DFT results

When CaAgF4 in I4/mcm is calculated with Boltzmann equation in r2SCAN (remark: without scattering by spins), the ratio of κ_L in the most conductive direction to that in the least conductive at 300 K (Boltzmann transport, r²SCAN) is 1.26, the κ_lat along the lowest-conductivity axis (T = 300 K, BTE, r²SCAN) is 3.74 W/(m K), the isotropic average of the lattice thermal conductivity tensor at 300 K (Boltzmann transport, r2SCAN meta-GGA) is 4.07 W/(m K) and the isotropically averaged lattice contribution to the thermal conductivity for a crystallite size of 20 nm at 300 K (DFT, r2SCAN) is 2.11 W/(m K).

We ran Boltzmann equation in r2SCAN on Zr3AuO in Cmcm (remark: without scattering by electrons; metallic, and in good metals electrons carry most of the heat; the lattice part leaves out scattering by electrons, so may be too high) and found that its ratio of κ_L in the most conductive direction to that in the least conductive at 300 K (Boltzmann transport, r²SCAN) is 1.49, its κ_lat along the lowest-conductivity axis (T = 300 K, BTE, r²SCAN) is 3.55 W/(m K) and its Tr(κ_L)/3 (r2SCAN, T = 300 K) is 4.3 W/(m K).

When orthorhombic ordered ZnTe0.8S0.2 in Imm2, orthorhombic is calculated with Boltzmann equation in r2SCAN+rVV10, the ratio of κ_L in the most conductive direction to that in the least conductive at 300 K (Boltzmann transport, r²SCAN) is 1.28, the κ_lat along the lowest-conductivity axis (T = 300 K, BTE, r²SCAN) is 7.91 W/(m K), the r2SCAN+vdW average phonon linewidth-to-frequency ratio at 300 K is 1.3 % and the isotropic average of the lattice thermal conductivity tensor at 300 K (Boltzmann transport, r2SCAN meta-GGA) is 9.02 W/(m K).

We ran Boltzmann equation in r2SCAN+rVV10 on MgHg2Te3 in Cc and found that its ratio of κ_L in the most conductive direction to that in the least conductive at 300 K (Boltzmann transport, r²SCAN) is 1.24, its κ_lat along the lowest-conductivity axis (T = 300 K, BTE, r²SCAN) is 0.37 W/(m K), its r2SCAN Boltzmann-equation mean phonon linewidth relative to frequency at 300 K is 7.73 % and its isotropic average of the lattice thermal conductivity tensor at 300 K (Boltzmann transport, r2SCAN meta-GGA) is 0.41 W/(m K).

We ran Boltzmann equation in r2SCAN on Ca3IrO6 in R-3 (remark: without scattering by spins) and found that its ratio of κ_L in the most conductive direction to that in the least conductive at 300 K (Boltzmann transport, r²SCAN) is 1.09, its κ_lat along the lowest-conductivity axis (T = 300 K, BTE, r²SCAN) is 7.08 W/(m K) and its Tr(κ_L)/3 (r2SCAN, T = 300 K) is 7.5 W/(m K).

We ran Boltzmann equation in r2SCAN+rVV10 on monoclinic GeSc4Te4 in C2/m, monoclinic (remark: without scattering by electrons) and found that its ratio of κ_L in the most conductive direction to that in the least conductive at 300 K (Boltzmann transport, r²SCAN) is 1.59, its κ_lat along the lowest-conductivity axis (T = 300 K, BTE, r²SCAN) is 4.41 W/(m K) and its average lattice thermal conductivity at 300 K (r2SCAN+rVV10) is 5.27 W/(m K).

When orthorhombic GaNd3Te2 in Immm, orthorhombic is calculated with Boltzmann equation in r2SCAN (remark: without scattering by electrons; metallic, and in good metals electrons carry most of the heat; the lattice part leaves out scattering by electrons, so may be too high), the ratio of κ_L in the most conductive direction to that in the least conductive at 300 K (Boltzmann transport, r²SCAN) is 1.28, the κ_lat along the lowest-conductivity axis (T = 300 K, BTE, r²SCAN) is 10.75 W/(m K) and the Tr(κ_L)/3 (r2SCAN, T = 300 K) is 12.2 W/(m K).

We ran Boltzmann equation in r2SCAN on Ga8SbAs7 in F-43m and found that its ratio of κ_L in the most conductive direction to that in the least conductive at 300 K (Boltzmann transport, r²SCAN) is 1.00, its κ_lat along the lowest-conductivity axis (T = 300 K, BTE, r²SCAN) is 28.12 W/(m K), its r2SCAN Boltzmann-equation mean phonon linewidth relative to frequency at 300 K is 0.50 %, its isotropic average of the lattice thermal conductivity tensor at 300 K (Boltzmann transport, r2SCAN meta-GGA) is 28.12 W/(m K) and its isotropically averaged lattice contribution to the thermal conductivity for a crystallite size of 20 nm at 300 K (DFT, r2SCAN) is 5 W/(m K).

When YbZn2P2 in P-3m1 is calculated with Boltzmann equation in r2SCAN (remark: without scattering by electrons), the ratio of κ_L in the most conductive direction to that in the least conductive at 300 K (Boltzmann transport, r²SCAN) is 1.31, the κ_lat along the lowest-conductivity axis (T = 300 K, BTE, r²SCAN) is 5.20 W/(m K) and the Tr(κ_L)/3 (r2SCAN, T = 300 K) is 6.29 W/(m K).

When monoclinic As3CuSn2 in Cc, monoclinic is calculated with Boltzmann equation in r2SCAN+rVV10 (remark: without scattering by electrons; metallic, and in good metals electrons carry most of the heat; the lattice part leaves out scattering by electrons, so may be too high), the ratio of κ_L in the most conductive direction to that in the least conductive at 300 K (Boltzmann transport, r²SCAN) is 1.08, the κ_lat along the lowest-conductivity axis (T = 300 K, BTE, r²SCAN) is 11.50 W/(m K) and the isotropic average of the lattice thermal conductivity tensor at 300 K (Boltzmann transport, r2SCAN meta-GGA) is 11.98 W/(m K).

We ran Boltzmann equation in r2SCAN on tetragonal Nb2O6SrTi2 in P4/mmm, tetragonal (remark: without scattering by electrons; metallic, and in good metals electrons carry most of the heat; the lattice part leaves out scattering by electrons, so may be too high) and found that its ratio of κ_L in the most conductive direction to that in the least conductive at 300 K (Boltzmann transport, r²SCAN) is 1.83, its κ_lat along the lowest-conductivity axis (T = 300 K, BTE, r²SCAN) is 3.43 W/(m K) and its Tr(κ_L)/3 (r2SCAN, T = 300 K) is 5.34 W/(m K).

We ran Boltzmann equation in r2SCAN+rVV10 on orthorhombic NdScTe3 in Cmcm, orthorhombic (remark: without scattering by electrons) and found that its ratio of κ_L in the most conductive direction to that in the least conductive at 300 K (Boltzmann transport, r²SCAN) is 2.15, its κ_lat along the lowest-conductivity axis (T = 300 K, BTE, r²SCAN) is 1.41 W/(m K) and its average lattice thermal conductivity at 300 K (r2SCAN+rVV10) is 2.07 W/(m K).

When monoclinic Ca2FeO6Sb in P2_1/m, monoclinic is calculated with Boltzmann equation in r2SCAN (remark: without scattering by spins), the ratio of κ_L in the most conductive direction to that in the least conductive at 300 K (Boltzmann transport, r²SCAN) is 1.36, the κ_lat along the lowest-conductivity axis (T = 300 K, BTE, r²SCAN) is 4.20 W/(m K) and the Tr(κ_L)/3 (r2SCAN, T = 300 K) is 4.8 W/(m K).

We ran Boltzmann equation in r2SCAN on CuIn3Sb2Te2 in P-4m2 (remark: without scattering by electrons) and found that its ratio of κ_L in the most conductive direction to that in the least conductive at 300 K (Boltzmann transport, r²SCAN) is 1.32, its κ_lat along the lowest-conductivity axis (T = 300 K, BTE, r²SCAN) is 5.64 W/(m K) and its isotropic average of the lattice thermal conductivity tensor at 300 K (Boltzmann transport, r2SCAN meta-GGA) is 6.83 W/(m K).

We ran Boltzmann equation in r2SCAN+rVV10 on VSCl in C2/m (remark: without scattering by spins) and found that its ratio of κ_L in the most conductive direction to that in the least conductive at 300 K (Boltzmann transport, r²SCAN) is 14.75, its κ_lat along the lowest-conductivity axis (T = 300 K, BTE, r²SCAN) is 1.61 W/(m K) and its average lattice thermal conductivity at 300 K (r2SCAN+rVV10) is 13.1 W/(m K).

When Cu2HgSnSeS3 in Cm is calculated with Boltzmann equation in r2SCAN (remark: without scattering by electrons), the ratio of κ_L in the most conductive direction to that in the least conductive at 300 K (Boltzmann transport, r²SCAN) is 1.42, the κ_lat along the lowest-conductivity axis (T = 300 K, BTE, r²SCAN) is 1.38 W/(m K) and the Tr(κ_L)/3 (r2SCAN, T = 300 K) is 1.68 W/(m K).

When monoclinic SSe2Zn3 in Cc, monoclinic is calculated with Boltzmann equation in r2SCAN, the ratio of κ_L in the most conductive direction to that in the least conductive at 300 K (Boltzmann transport, r²SCAN) is 1.14, the κ_lat along the lowest-conductivity axis (T = 300 K, BTE, r²SCAN) is 13.69 W/(m K), the r2SCAN Boltzmann-equation mean phonon linewidth relative to frequency at 300 K is 1.22 % and the isotropic average of the lattice thermal conductivity tensor at 300 K (Boltzmann transport, r2SCAN meta-GGA) is 14.55 W/(m K).

We ran Boltzmann equation in r2SCAN on cubic Cl6MnRb2 in Fm-3m, cubic (remark: without scattering by spins) and found that its ratio of κ_L in the most conductive direction to that in the least conductive at 300 K (Boltzmann transport, r²SCAN) is 1.00, its κ_lat along the lowest-conductivity axis (T = 300 K, BTE, r²SCAN) is 0.76 W/(m K) and its Tr(κ_L)/3 (r2SCAN, T = 300 K) is 0.755 W/(m K).

When orthorhombic Gd4NaS5 in Immm, orthorhombic is calculated with Boltzmann equation in r2SCAN (remark: without scattering by electrons or spins; metallic, and in good metals electrons carry most of the heat; the lattice part leaves out scattering by electrons, so may be too high), the ratio of κ_L in the most conductive direction to that in the least conductive at 300 K (Boltzmann transport, r²SCAN) is 2.46, the κ_lat along the lowest-conductivity axis (T = 300 K, BTE, r²SCAN) is 8.73 W/(m K) and the Tr(κ_L)/3 (r2SCAN, T = 300 K) is 15.95 W/(m K).

We ran Boltzmann equation in r2SCAN on rhombohedral nickel stannate (NiSnO3) in R-3, rhombohedral (remark: without scattering by spins) and found that its ratio of κ_L in the most conductive direction to that in the least conductive at 300 K (Boltzmann transport, r²SCAN) is 1.09, its κ_lat along the lowest-conductivity axis (T = 300 K, BTE, r²SCAN) is 13.16 W/(m K) and its Tr(κ_L)/3 (r2SCAN, T = 300 K) is 13.56 W/(m K).

We ran Boltzmann equation in r2SCAN+rVV10 on Al2BiAs in I-42d and found that its ratio of κ_L in the most conductive direction to that in the least conductive at 300 K (Boltzmann transport, r²SCAN) is 1.18, its κ_lat along the lowest-conductivity axis (T = 300 K, BTE, r²SCAN) is 17.18 W/(m K), its r2SCAN+vdW average phonon linewidth-to-frequency ratio at 300 K is 0.4 % and its isotropic average of the lattice thermal conductivity tensor at 300 K (Boltzmann transport, r2SCAN meta-GGA) is 19.29 W/(m K).

When trigonal Ge2Te3 in P-31m, trigonal is calculated with Boltzmann equation in r2SCAN+rVV10 (remark: without scattering by electrons), the ratio of κ_L in the most conductive direction to that in the least conductive at 300 K (Boltzmann transport, r²SCAN) is 2.53, the κ_lat along the lowest-conductivity axis (T = 300 K, BTE, r²SCAN) is 0.95 W/(m K) and the mean phonon thermal conductivity κ_ph at 300 K and 20 nm grain size calculated using r2SCAN with van der Waals corrections is 0.855 W/(m K).

When tetragonal CuInMg2S4 in I-42m, tetragonal is calculated with Boltzmann equation in r2SCAN, the ratio of κ_L in the most conductive direction to that in the least conductive at 300 K (Boltzmann transport, r²SCAN) is 1.34, the κ_lat along the lowest-conductivity axis (T = 300 K, BTE, r²SCAN) is 6.73 W/(m K), the mode-averaged phonon linewidth normalized by frequency at 300 K with the r2SCAN meta-GGA is 2.4 % and the isotropic average of the lattice thermal conductivity tensor at 300 K (Boltzmann transport, r2SCAN meta-GGA) is 8.24 W/(m K).

We ran Boltzmann equation in r2SCAN+rVV10 on tetragonal GeIn2Se in I-42d, tetragonal and found that its ratio of κ_L in the most conductive direction to that in the least conductive at 300 K (Boltzmann transport, r²SCAN) is 1.06, its κ_lat along the lowest-conductivity axis (T = 300 K, BTE, r²SCAN) is 6.15 W/(m K), its r2SCAN+vdW average phonon linewidth-to-frequency ratio at 300 K is 1.6 % and its isotropic average of the lattice thermal conductivity tensor at 300 K (Boltzmann transport, r2SCAN meta-GGA) is 6.38 W/(m K).